Simulation summary

Within rev-vdW-DF2, As1 Cl1 Mn2 (P4mm) is found to have a cell length a of 3.902 Å, a lattice parameter c of 5.330 Å, a D_calc of 4.506 g/cm^3, an average nearest-neighbor distance of 2.427 Å, a shortest As nearest-neighbour distance of 2.453 Å and a maximum first-shell As–neighbour separation r_max of 2.453 Å.
Within DFT (PBE), Ag2 Cu1 In3 Sn2 (Pm) is found to have a cell length a of 5.677 Å, a b lattice parameter of 4.461 Å, a lattice parameter c of 7.410 Å, a D_calc of 7.622 g/cm^3, an average nearest-neighbor distance of 2.761 Å and a lattice angle β of the conventional cell of 91.40 °.
In2Ga5P7 (R3m) (-0.75% biaxial strain in the (0001) plane) was studied in DFT (PBE), where its cell length a equals 3.953 Å, its lattice parameter c equals 68.76 Å, its D_calc equals 4.257 g/cm^3, its average nearest-neighbor distance equals 2.400 Å, its shortest Ga nearest-neighbour distance equals 2.371 Å and its maximum first-shell Ga–neighbour separation r_max equals 2.410 Å.
C1 Ge1 Si2 (Cm) was studied in DFT (PBEsol), where its cell length a equals 12.60 Å, its b lattice parameter equals 3.451 Å, its lattice parameter c equals 6.121 Å, its D_calc equals 3.885 g/cm^3, its average nearest-neighbor distance equals 2.039 Å and its lattice angle β of the conventional cell equals 115.2 °.
Fe1 In6 La2 Sn2 (P4/mmm) was studied in DFT (PBE), where its cell length a equals 4.768 Å and its lattice parameter c equals 12.44 Å.
W2TeO9 (Cmmm) (-2.4% uniaxial strain along [001]) was studied in DFT (PBEsol), where its cell length a equals 7.405 Å, its b lattice parameter equals 12.70 Å, its lattice parameter c equals 3.713 Å, its D_calc equals 6.078 g/cm^3, its average nearest-neighbor distance equals 1.882 Å and its shortest O nearest-neighbour distance equals 1.856 Å.
Al2 Ga1 N3 (P3m1) (-0.5% biaxial strain in the (0001) plane) was studied in DFT (PBE), where its cell length a equals 3.142 Å, its lattice parameter c equals 15.33 Å, its D_calc equals 4.199 g/cm^3, its average nearest-neighbor distance equals 1.915 Å, its shortest N nearest-neighbour distance equals 1.907 Å and its maximum first-shell N–neighbour separation r_max equals 1.987 Å.
Within DFT (PBE), ordered TiSi₀.₇₅Ge₀.₂₅ (Fmmm) is found to have a cell length a of 7.303 Å, a b lattice parameter of 7.620 Å, a lattice parameter c of 8.631 Å, a D_calc of 4.817 g/cm^3 and an average nearest-neighbor distance of 2.639 Å.
Within DFT (PBEsol), a two-dimensional (2D) nanosheet of Hf2 S3 Se3 Zr1 (+1% uniaxial strain along a shortest lattice vector) is found to have a cell length a of 3.700 Å, a b lattice parameter of 18.97 Å, an average nearest-neighbor distance of 2.567 Å, a vertical height h between the lowest and highest atoms of 3.182 Å, a shortest Hf nearest-neighbour distance of 2.509 Å and a maximum first-shell Hf–neighbour separation r_max of 2.666 Å.
Within r2SCAN meta-GGA, ordered GeSe₀.₂₅Te₀.₇₅ (P4/mmm) is found to have a cell length a of 4.169 Å, a lattice parameter c of 11.76 Å, a D_calc of 6.115 g/cm^3 and an average nearest-neighbor distance of 2.898 Å.
Within DFT (PBEsol), ordered Ge₁.₅SnSi₀.₅N₄ (Pm) (+3% uniaxial strain along [100]) is found to have a cell length a of 8.416 Å, a b lattice parameter of 3.145 Å, a lattice parameter c of 8.221 Å, a D_calc of 5.233 g/cm^3, an average nearest-neighbor distance of 1.838 Å and a shortest Ge nearest-neighbour distance of 1.828 Å.
Al2 La1 Lu1 O6 (I4̄2m) (-1% uniaxial strain along [110]) was studied in DFT (PBE), where its cell length a equals 5.285 Å, its lattice parameter c equals 7.601 Å, its D_calc equals 7.255 g/cm^3, its average nearest-neighbor distance equals 2.005 Å, its shortest La nearest-neighbour distance equals 2.492 Å and its maximum first-shell La–neighbour separation r_max equals 2.907 Å.
C6 Ta5 Zr1 (P3̄m1) was studied in DFT (PBE), where its cell length a equals 3.191 Å, its lattice parameter c equals 15.64 Å, its D_calc equals 12.86 g/cm^3, its average nearest-neighbor distance equals 2.247 Å, its shortest Ta nearest-neighbour distance equals 2.231 Å and its maximum first-shell Ta–neighbour separation r_max equals 2.252 Å.
Ga1 In5 N6 (P3m1) (-1.2% uniaxial strain along [0001]) was studied in DFT (PBEsol), where its cell length a equals 3.491 Å, its lattice parameter c equals 16.76 Å, its D_calc equals 6.834 g/cm^3, its average nearest-neighbor distance equals 2.097 Å, its shortest N nearest-neighbour distance equals 1.924 Å and its maximum first-shell N–neighbour separation r_max equals 2.172 Å.
Fe3 Ga4 V9 (Pm) was studied in DFT (PBE), where its cell length a equals 4.695 Å, its b lattice parameter equals 4.673 Å, its lattice parameter c equals 9.420 Å and its lattice angle β of the conventional cell equals 90.30 °.
hcp Fe (P63/mmc) was studied in DFT (PBE) (remark: doubtful), where its cell length a equals 2.458 Å, its lattice parameter c equals 3.887 Å, its D_calc equals 9.120 g/cm^3 and its average nearest-neighbor distance equals 2.406 Å. Experiment gives Fe (α (bcc), Im-3m) a density of 7.86 g/cm³.
Within DFT (PBEsol), Sn2Si2CGe3 (R3m) (-3% biaxial strain in the (0001) plane) is found to have a cell length a of 3.793 Å, a lattice parameter c of 39.46 Å, a D_calc of 5.306 g/cm^3, an average nearest-neighbor distance of 2.271 Å, a shortest Ge nearest-neighbour distance of 2.348 Å and a maximum first-shell Ge–neighbour separation r_max of 2.625 Å.
Within DFT-LDA, Y2CdSe4 (Fd-3m) (at 1 GPa) is found to have a cell length a of 11.42 Å, a D_calc of 5.403 g/cm^3, an average nearest-neighbor distance of 2.645 Å, a shortest Y nearest-neighbour distance of 2.792 Å, a maximum first-shell Y–neighbour separation r_max of 2.792 Å and a volume change of -1.468 %. Experiment gives Y2CdSe4 (spinel, Fd-3m) at ambient pressure a = 11.65 Å.
Ag1 Mn6 N2 Zn1 (P4/mmm) was studied in DFT-LDA, where its cell length a equals 3.722 Å, its lattice parameter c equals 7.552 Å, its D_calc equals 8.425 g/cm^3, its average nearest-neighbor distance equals 2.015 Å, its shortest Mn nearest-neighbour distance equals 1.865 Å and its maximum first-shell Mn–neighbour separation r_max equals 1.906 Å.
CuCo2AlO4 (C2/m) (-1% biaxial strain in the (001) plane) was studied in DFT (PBE), where its cell length a equals 11.49 Å, its b lattice parameter equals 2.851 Å, its lattice parameter c equals 5.011 Å, its D_calc equals 5.556 g/cm^3, its average nearest-neighbor distance equals 1.880 Å and its shortest Al nearest-neighbour distance equals 1.856 Å.
Ba1 F10 Mn1 Sr2 (Cmcm) was studied in PBE+U, where its cell length a equals 10.69 Å, its b lattice parameter equals 12.83 Å and its lattice parameter c equals 5.993 Å.
Sn4SSe3 (Pm) (at 6 GPa) was studied in rev-vdW-DF2, where its cell length a equals 4.151 Å, its b lattice parameter equals 4.072 Å, its lattice parameter c equals 11.09 Å, its D_calc equals 6.592 g/cm^3, its average nearest-neighbor distance equals 2.695 Å and its Sn-site bond length averaged over the 3 nearest neighbours equals 2.763 Å.
Ge1 O6 Si1 W1 (P2) (-1% biaxial strain in the (001) plane) was studied in DFT (PBE), where its cell length a equals 4.641 Å, its b lattice parameter equals 6.388 Å, its lattice parameter c equals 5.354 Å, its D_calc equals 4.321 g/cm^3, its average nearest-neighbor distance equals 1.702 Å and its shortest Si nearest-neighbour distance equals 1.635 Å.
Within DFT (PBEsol), Pb1 Si5 (P3m1) (+1.2% uniaxial strain along [0001]) is found to have a cell length a of 3.977 Å, a lattice parameter c of 10.01 Å, a D_calc of 4.211 g/cm^3, an average nearest-neighbor distance of 2.404 Å, a shortest Si nearest-neighbour distance of 2.347 Å and a maximum first-shell Si–neighbour separation r_max of 2.669 Å.